{"compound": "amorphous InGaZnO4 of low density (4.75 g/cm³)", "system": "O atom (bonded to 2 In and 1 Ga at 1.81 to 2.22 Å), defect-free, quenched sample 8", "method": "r²SCAN with semicore states", "remark": "such values missed their lab check; a learned potential made the glass; the sign means little, as η is near 1", "¹⁷O C_Q [MHz]": -5.34}